Computed values

crystal  system  theory  remark  core-level In 3d5/2 binding-energy shift (relative to In bonded to 3 C in gaseous InMe3) [eV]
p(2×2) asymmetric-dimer reconstruction of clean Ge(100)  In atom (in C2H6In; bonded to 2 C, and to 2 Ge of the surface) of the adsorbed product of the step InMe3 → InMe2* + Me*, coverage 0.78 per nm²  PBEsol ΔSCF on r2SCAN+rVV10 geometries  not checked against measurements; the product may have lower forms  -1.95